At the DFT-r2SCAN level, Zn3CoCa (#63) shows a Ca 3d projected DOS at the Fermi level (states/eV per Ca atom) of 0.40, a Co 3d projected DOS at the Fermi level (states/eV per Co atom) of 0.54 and a Zn 3d projected DOS at the Fermi level (states/eV per Zn atom) of 0.008.
According to DFT-r2SCAN, SnZnY (#194) has an Y 4d projected DOS at the Fermi level (states/eV per Y atom) of 0.29, a Zn 3d projected DOS at the Fermi level (states/eV per Zn atom) of 0.005, a Sn 5s projected DOS at the Fermi level (states/eV per Sn atom) of 0.006 and a Sn 5p projected DOS at the Fermi level (states/eV per Sn atom) of 0.087.
At the r2SCAN+rVV10 level, Ba2YTe3 (C2/m) shows a Ba 5d projected DOS at the Fermi level (states/eV per Ba atom) of 0.50, an Y 4d projected DOS at the Fermi level (states/eV per Y atom) of 0.89, a Te 5s projected DOS at the Fermi level (states/eV per Te atom) of 0.002 and a Te 5p projected DOS at the Fermi level (states/eV per Te atom) of 0.048.
According to DFT-r2SCAN, Zr2Ni3PtSi4 (P-4m2) has a Zr 4d projected DOS at the Fermi level (states/eV per Zr atom) of 0.68, a Ni 3d projected DOS at the Fermi level (states/eV per Ni atom) of 0.42, a Pt 5d projected DOS at the Fermi level (states/eV per Pt atom) of 0.46 and a Si 3p projected DOS at the Fermi level (states/eV per Si atom) of 0.15.
At the DFT-r2SCAN level, MoTaC (#129) shows a Ta 5d projected DOS at the Fermi level (states/eV per Ta atom) of 0.49, a Mo 4d projected DOS at the Fermi level (states/eV per Mo atom) of 0.91 and a C 2p projected DOS at the Fermi level (states/eV per C atom) of 0.20.
According to DFT-r2SCAN, YScAu4 (P4/mmm) has an Y 4d projected DOS at the Fermi level (states/eV per Y atom) of 0.50, a Sc 3d projected DOS at the Fermi level (states/eV per Sc atom) of 0.56 and an Au 5d projected DOS at the Fermi level (states/eV per Au atom) of 0.029.
According to DFT-r2SCAN, Pd2Ca3Sr2 (#12) has a Sr 4d projected DOS at the Fermi level (states/eV per Sr atom) of 0.46, a Ca 3d projected DOS at the Fermi level (states/eV per Ca atom) of 0.30 and a Pd 4d projected DOS at the Fermi level (states/eV per Pd atom) of 0.058.
At the DFT-r2SCAN level, MnLaAs2 (#129) shows a La 5d projected DOS at the Fermi level (states/eV per La atom) of 0.37, a La 4f projected DOS at the Fermi level (states/eV per La atom) of 0.077, a Mn 3d projected DOS at the Fermi level (states/eV per Mn atom) of 0.54, an As 4s projected DOS at the Fermi level (states/eV per As atom) of 0.016 and an As 4p projected DOS at the Fermi level (states/eV per As atom) of 0.17.
At the DFT-r2SCAN level, Zn2Pt3Hf3 (#193) shows a Hf 5d projected DOS at the Fermi level (states/eV per Hf atom) of 0.90, a Pt 5d projected DOS at the Fermi level (states/eV per Pt atom) of 0.20 and a Zn 3d projected DOS at the Fermi level (states/eV per Zn atom) of 0.010.
According to DFT-r2SCAN, Zn2Pt9Ta (#123) has a Ta 5d projected DOS at the Fermi level (states/eV per Ta atom) of 0.28, a Pt 5d projected DOS at the Fermi level (states/eV per Pt atom) of 0.76 and a Zn 3d projected DOS at the Fermi level (states/eV per Zn atom) of 0.012.
According to DFT-r2SCAN, MgTiPd2Al2 (P-3m1) has a Ti 3d projected DOS at the Fermi level (states/eV per Ti atom) of 1.81, a Pd 4d projected DOS at the Fermi level (states/eV per Pd atom) of 0.25 and an Al 3p projected DOS at the Fermi level (states/eV per Al atom) of 0.40.
At the DFT-r2SCAN level, Pd8Se2S (#12) shows a Pd 4d projected DOS at the Fermi level (states/eV per Pd atom) of 0.43, a Se 4p projected DOS at the Fermi level (states/eV per Se atom) of 0.46 and a S 3p projected DOS at the Fermi level (states/eV per S atom) of 0.57.